DFT results

HfPt2S3Se3 in Cm, sheet, 1 layer; r2SCAN+D3(BJ); enthalpy of formation: -0.74 eV per atom